Computed values

[r2SCAN meta-GGA] Sr₆SnGeNF (F4̄3m, #216) (remark: doubtful: the gap is so narrow that the bands may be inverted): reciprocal of the direction-averaged inverse hole effective mass = 0.066 mₑ